formula, symmetry, functional, result
NbRu5CoAl5, I-4m2, PBEsol, elastic constant C33 365.6 GPa; elastic constant C44 115.0 GPa; Poisson's ratio (Hill average) 0.281; longitudinal speed of sound in a polycrystal 6.730 km/s; transverse speed of sound in a polycrystal 3.714 km/s; elastic Debye temperature 520.0 K
CsCoS2, Immm, PBEsol+DMFT, largest lasting moment of a d shell in the paramagnet 0.667 μB; largest instantaneous moment of a d shell 1.663 μB; mass enhancement of the quasiparticles 1.625
Co2Pt2NiAl5, Amm2, MACE-MPA-0 (machine-learned potential), volume 13.0 Å³/atom
Ac2SeTeF2, P-3m1, PBEsol, elastic Debye temperature 260.3 K